Computed values

Task: estimate the r2SCAN meta-GGA result for an O atom (bonded to 2 In and 1 Ga; 2.55 Å from the defect) at an O vacancy (charge +2; the missing O was bonded to 2 In and 1 Ga; nearest metals In at 2.2 Å, Ga at 2.3 Å, Zn at 2.8 Å and In at 3.3 Å) in low-density amorphous InGaZnO4 (4.75 g/cm³) (remark: not checked against measurements; a learned potential made the glass; includes a lasting rearrangement of the glass; without the cell's charged background, about 0.2 eV higher per unit of positive charge; with the core hole its sign may differ).
Answer: initial-state O 1s core-level shift (CLS) from the mean O binding energy in the defect-free film 0.62 eV and initial-state contribution to the O 1s binding energy shift, referenced to the same atom with no defect present 0.43 eV